{"compound": "K₂S₆TaZr", "space_group": "Fm-3m, cubic", "method": "HSE06", "bulk modulus [GPa]": 79}